[HSE06 (relaxed in HSE06)] (H2)_i in low-density a-InGaZnO4 (ρ = 4.75 g cm⁻³), site-averaged next to voids, Fermi level at E_c, reference state: gaseous H2 (remark: a learned potential made the glass; not checked against measurements): E_form (molecular H2, charge 0) = -0.09 eV
[ωB97M-V/SMD//B3LYP-D4] aqueous oxidation of the Ge-Ge bond of GeH3-GeH3 (a cluster model of germanium) by peracetic acid, concerted oxidation with 3 additional explicit waters, etchant concentration 1 mol L⁻¹ (remark: this method missed its lab check; B3LYP-D4 and ωB97M-V disagree, so the saddle may be misplaced; probably too high, as this functional overestimates saddles with a long O-O bond; ωB97M-V's barriers for Ge and SiGe are far above those from measured etch rates): Δ‡G at 25 °C (greatest increase from the reactants or any preceding local minimum) = 156.3 kJ/mol, lg(k/s⁻¹) per bond from Eyring theory at 25 °C and c(etchant) = 1 mol/L = -14.6, log_10 of the per-bond second-order Eyring rate constant (M⁻¹ s⁻¹) at 25 °C in the dilute limit = -14.6
[LAK + defect scattering theory] W5Si3 (I4/mcm, No. 140), W monovacancy, W at the 16k position (remark: not checked against measurements; spin-orbit coupling would change it): direction-averaged residual resistivity per atomic percent in the dilute limit = 46.6 μΩ cm per at.%
[ωB97M-V//r2SCAN+rVV10 with a CCSD(T) cluster correction] α-cristobalite SiO2(101) with single silanols (one OH per surface Si) at 4.9 per nm², reaction O-H* + SiMe3Cl + NMe3 → O-SiMe3* + NMe3·HCl (first ligand exchange), periodic surface cell, 1.63 nm² (remark: r2SCAN+rVV10 missed its lab check on barriers; a lower path may exist; the relay never takes the proton): E_a from the adsorbed state = 1.29 eV, transition-state energy relative to the separated reactants = -0.14 eV, barrier for the back reaction of the adsorbed products = 1.31 eV
[DD-RSH-CAM] 2H-MoS2, Sn-on-S substitution: emission FWHM at room temperature for electron capture in charge state 0 = 0.21 eV
[scalar-relativistic r2SCAN] isolated neutral O–Cl atom pair, lowest electronic state found, relative to the separated-atom limit (remark: not checked against measurements): interaction energy at a separation of 0.1 Å = 10137.8 eV, interaction energy at a separation of 0.125 Å = 7122.1 eV, interaction energy at a separation of 0.15 Å = 5265.8 eV, interaction energy at a separation of 0.2 Å = 3141.0 eV, interaction energy at a separation of 0.25 Å = 1990.0 eV, interaction energy at a separation of 0.3 Å = 1316.3 eV
[r2SCAN+rVV10] freestanding (100)-oriented monoclinic HfO2 (P21/c) thin film with a thickness of 6 cation layers, lateral cell dimensions optimized, as-cut areas used, no adsorbates (remark: not checked against measurements): distance between cation planes 1 and 2, counting inward from the surface (average of top and bottom faces) = 2.194 angstrom, distance between cation planes 2 and 3, counting inward from the surface (average of top and bottom faces) = 2.790 angstrom, distance between cation planes 3 and 4, counting inward from the surface (average of top and bottom faces) = 2.238 angstrom
[r2SCAN-D4/SMD//B3LYP-D4] the aqueous cleavage of the Si-Ge bond of Si(OSiH3)2(GeH3)-GeH3 (a cluster model of SiGe under its native oxide) by water, 3 further explicit waters, in pure water, direct path with no adduct (remark: this method missed its lab check; ωB97M-V's barriers for Ge and SiGe are far above those from measured etch rates): Δ‡G at 25 °C (greatest increase from the reactants or any preceding local minimum) = 69.6 kJ/mol, log10(k_Eyring/s⁻¹) per bond at 25 °C in pure water = 0.6
[PBEsol + transition-state theory with r2SCAN vibrations] the Si vacancy on Si-terminated MnP-type IrSi(011), ideal cut, lowest-energy termination (remark: the same calculation in r2SCAN missed its lab check on pure metals' adatoms; the perfect crystal would probably distort at 0 K; the crystal distorts easily, so it may depend on the cell): log10 of the surface-defect hopping diffusivity in cm²/s at 300 °C, transverse to [100] = -16.1
[HSE06 on r2SCAN geometries] amorphous 5:1:3 indium-gallium-zinc oxide, Zn atom (bonded to 5 O at 1.90 to 2.42 Å), sample 4, generated by quenching, no defect introduced (remark: such values missed their lab check; a learned potential made the glass): ⁶⁷Zn NMR quadrupolar coupling parameter C_Q = -27.0 MHz
[ωB97M-V//PBE0-D3(BJ)] gas-phase reaction YCp3 → YCp2 + Cp (remark: not checked against measurements): bond dissociation enthalpy at 298 K = 410.6 kJ/mol, reaction Gibbs energy, Δ_rG, at T = 298 K and p = 1 bar = 343 kJ/mol, reaction Gibbs energy, Δ_rG, at T = 500 K and p = 1 bar = 297 kJ/mol, reaction Gibbs energy, Δ_rG, at T = 700 K and p = 1 bar = 253 kJ/mol
[LC-ωPBE] near-interface Si dangling bond with three O back-bonds at SiO2/Si-strained Si0.5Ge0.5(001), 3.6 Å into the amorphous SiO2 from interface 2, total charge 0, reaction: Si• + H2O → Si-OH + H (remark: one path at one site in one model; an end point may not be fully relaxed; the path dips below its start; the path dips below its end; not checked against measurements): ΔE = E_final − E_initial = -0.36 eV
[binary-encounter-Bethe (BEB) theory on Hartree-Fock orbitals with an ωB97M-V threshold] gaseous Hthd, name: 2,2,6,6-tetramethyl-3,5-heptanedione (enol) (remark: not checked against measurements): total electron-impact ionization cross section at 10 eV = 0.214 Å², total electron-impact ionization cross section at 12 eV = 0.620 Å², total electron-impact ionization cross section at 15 eV = 2.21 Å², total electron-impact ionization cross section at 20 eV = 7.89 Å², total electron-impact ionization cross section at 30 eV = 17.3 Å², total electron-impact ionization cross section at 50 eV = 26.0 Å²
[r²SCAN] Ti_Mo at the (112)[1-10] symmetric tilt grain boundary in C11b MoSi2, solute on the roomiest Mo site, 0.82 nm² of boundary per solute atom (remark: not checked against measurements): energy change on moving the solute from a substitutional site in bulk MoSi2 to the segregation site = -0.97 eV
[r²SCAN] amorphous 4:2:3 indium-gallium-zinc oxide, O atom (bonded to 1 In, 1 Ga and 1 Zn; 2.92 Å from the defect) at an O vacancy holding one H (charge -1; as H on metal; the missing O was bonded to 1 In, 1 Ga and 2 Zn; nearest metals Ga at 1.7 Å, Zn at 2.1 Å, In at 2.5 Å, Zn at 2.9 Å and Zn at 3.5 Å) (remark: not checked against measurements; a learned potential made the glass; it may ionize in a larger cell; metals trap two of the electrons, and in HSE06 such forms are almost never as stable as charge +1; without the cell's charged background, about 0.2 eV higher per unit of positive charge; with the core hole its sign may differ): initial-state O 1s core-level binding energy shift relative to the O average in the defect-free film = 0.05 eV, initial-state chemical shift of the O 1s XPS binding energy from the same atom's defect-free value = -0.22 eV
[r2SCAN+rVV10] single Cu adatom on a free-standing pristine 1T-SnS2 monolayer (remark: not checked against measurements): E_b for penetration through the sheet, from the landing site = 2.13 eV
[LAK on r2SCAN geometries] SnO2:Ti (P42/mnm, 6.25% of the Sn sublattice, [Ti] = 1.7×10²¹ cm⁻³), periodic charge-neutral doping, pristine r2SCAN lattice constants, SOC not included (remark: not checked against measurements): E_V(doped) − E_V(undoped) with the host cores aligned = 0.055 eV, fraction of spectral weight preserved at the valence band edge = 99 %, Ti character of the VBM = 0.0 %, ΔE_CBM (doped minus undoped, host cores aligned) = 0.206 eV, retained spectral weight at the conduction band minimum (CBM) = 93 %, atom-projected weight of Ti at the conduction band edge E_C = 1.6 %
[transition-state theory on r2SCAN+rVV10] clean tungsten (110) surface, reaction Hf(NMe2)4 → C8H23HfN4* + H* (by C-H scission; Hf(NMe2)4 = tetrakis(dimethylamido)hafnium) at a full inhibitor layer of methanesulfonic acid (bound by MeSO3H → CH3SO3* + ½ H2; 6.1 per nm²), less one molecule per cell,, 1.48 nm² surface unit cell, gas-phase pressure of 10 Pa (remark: not checked against measurements; a lower path may exist; a product has no bond to the surface, and might desorb; an unconfirmed saddle; assumes that the H is carried off; its electronic state is in doubt; the inhibitors move aside, over an unknown barrier; with estimated vibrations): log10(net TOF / s⁻¹) at 150 °C, without competing reactions = -15.8, log10(net TOF / s⁻¹) at 250 °C, without competing reactions = -14.1, log10(net TOF / s⁻¹) at 350 °C, without competing reactions = -12.9
[r2SCAN+rVV10] Ce:HfO2 in the antipolar Pbca phase, 6.25 cation% Ce, fully relaxed Hf30Ce2O64 supercell, one special quasi-random structure: short lattice constant of the pseudocubic cell = 5.022 angstrom, intermediate pseudocubic lattice parameter = 5.075 angstrom, longest pseudocubic lattice parameter = 5.239 angstrom
[r2SCAN+rVV10//rev-vdW-DF2] CH2CO on Cu(111) (remark: the same calculation in rev-vdW-DF2 missed its lab check on binding energies): harmonic Gibbs free energy of adsorption at 10 Pa and 200 °C = 0.59 eV, harmonic Gibbs free energy of adsorption at 10 Pa and 300 °C = 0.81 eV, harmonic Gibbs free energy of adsorption at 10 Pa and 400 °C = 1.03 eV
[r2SCAN+rVV10] amorphous Si3N4, reaction Si-N + H2S → Si-SH + H-N of one molecule with one Si-N bond, at one 1.81 Å bond picked as typical, with the attacked Si bonded to 4 N, and the leaving N to 3 Si at angles of 114° and 125° to the bond (remark: a learned potential made the glass; the highest of 2 saddles; a higher saddle may lie on the way): calculated Γ-point band gap of the cell at the transition state = 2.43 eV
[B2GP-PLYP-D3(BJ)//ωB97X-D3(BJ)] the gas-phase dissociative ionization e⁻ + Ni(MeCp)(OH) → Ni(OH) + MeCp⁺ + 2 e⁻ (remark: not checked against measurements; spin-contaminated; an electronic state is unsure; a ground state's spin is unsure): thermochemical reaction threshold ΔE(0 K) = 11.66 eV
[r2SCAN + Landauer transport] Σ61 (954)[-111] symmetric tilt grain boundary in bcc Ta (remark: this method missed its lab check; may depend on the cell's size): AR = 0.525 fΩ m², average electron reflection coefficient = 47.5 %, areal Landauer conductance = 0.9047 ×10¹⁵ S/m²
[RPBE//r2SCAN+rVV10] Si0.5Ge0.5(100)-(2×1), with one Cl on each dimer atom, etch step (*Ge)(*Si)SiCl2 + H(g) → (*Ge)SiHCl2 + *Si• (H• breaking the Si-Si back bond; once the site has reacted with 1 Cl2), 1.22 nm² cell (remark: not checked against measurements; includes the strain of a crowded layer; one random arrangement of the alloy; other bonds change too): reaction energy from the separated reactants to the product = -2.93 eV
[r²SCAN] Nb2N (P-31m), interstitial W (remark: not checked against measurements; a lower, disordered structure isn't counted; it pushes an atom of N off its site): dissolution energy of W, referenced to bulk W = 7.59 eV
[GGA-PBEsol] Ir (Fm-3m), large monolayer island on the (100) surface, unreconstructed, Wulff shape at 0 K from the step along [010] and the step along [011] (remark: the same calculation in r2SCAN+rVV10 missed its lab check; not converged with the slab's thickness or the k-mesh): ratio of maximum to minimum island width = 1.41, L_step/L_total for island edges along [010] = 0.0 %, L_step/L_total for island edges along [011] = 100 %
[LAK on r2SCAN geometries] amorphous 4:1:1 indium-gallium-zinc oxide, O atom (bonded to 3 In and 1 Zn at 2.08 to 2.29 Å), sample 3, generated by quenching, no defect introduced (remark: such values missed their lab check; a learned potential made the glass): nuclear quadrupole coupling constant C_Q of ¹⁷O = 2.81 MHz
[CCSD(T)-corrected RPA+rSE//r2SCAN+rVV10] BCl3 on Si(100)-(2×1) with each dimer atom capped by a single H, molecular adsorption, coverage 0.85 nm⁻² (remark: not checked against measurements): E_ad (negative values indicate attraction to the surface) = -0.28 eV
[HSE06 on r2SCAN+rVV10 geometries] wurtzite-type AlN with indium substituted on 4.17% of the cation sites, stress-free, single Al46In2N48 special quasirandom structure, lowest-barrier path found without constraints for polarization reversal in 48 formula units (remark: not checked against measurements): transition-state energy for polarization switching, relative to the initial polar state = 86.5 meV per formula unit
[B2GP-PLYP-D3(BJ)//ωB97X-D3(BJ)] the gas-phase dissociation SiCpF2 → SiF2 + Cp (remark: not checked against measurements): BDE at 0 K = 1.10 eV
[B2GP-PLYP-D3(BJ)//ωB97X-D3(BJ)] gaseous Hf(MeCp)(NMe2)⁻, doublet, anion of: (dimethylamido)(methylcyclopentadienyl)hafnium (remark: spin-contaminated): quartet–doublet electronic energy gap (E_Q − E_D) = 0.55 eV
[a collision-limit estimate on PBE0-D3(BJ)] gas-phase reaction Sn(NMe2)3(OiPr) → Sn(NMe2)3 + OiPr (remark: not checked against measurements): maximum possible log10 k∞ at 200 °C, k∞ in s⁻¹ = -12.0, maximum possible log10 k∞ at 300 °C, k∞ in s⁻¹ = -6.3, maximum possible log10 k∞ at 400 °C, k∞ in s⁻¹ = -2.4